At the HSE06+D3 level, C₁₈H₁₆N₄S₂ [No. 14] shows a formation energy of 0.10 eV per atom. According to DFT (r2SCAN), AlB [P-3m1] has a formation energy of -0.01 eV per atom. At the r2SCAN+U level, InFeNiZnO₅ [No. 156] shows a formation energy of -1.58 eV per atom. At the DFT (r2SCAN) level, PdCuAgO₂ [No. 1] shows a formation energy of -0.46 eV per atom.